DFT results

Calculations on 119Sn Mössbauer spectroscopy of Sn2Pd9La (P4/mmm) with r2SCAN yield a tin isomer shift referenced to SnO2 or CaSnO3 of 1.73 mm/s, a quadrupole splitting (QS) at the Sn site of 0.17 mm/s, an electric field gradient Vzz at Sn of -2.02 ×10²¹ V/m² and an asymmetry parameter η of the Sn EFG tensor of 0.00.